Calculated properties

At the PBEsol+U level, Sr$_6$Ru$_3$O$_{14}$ in P3, trigonal shows a low-frequency dielectric constant of 13.5.
According to r²SCAN and r²SCAN+rVV10, ordered CdSe$_{0.5}$S$_{0.5}$ in P$\bar{4}$m2, tetragonal has a low-frequency dielectric constant of 9.4.
At the r²SCAN and r²SCAN+rVV10 level, Rb2CdCl4 in I4/mmm shows a low-frequency dielectric constant of 9.0.
At the r²SCAN+U and HSE06 level, NaCaMn2(HPO4)2(PO4) in C2/c shows a low-frequency dielectric constant of 8.3.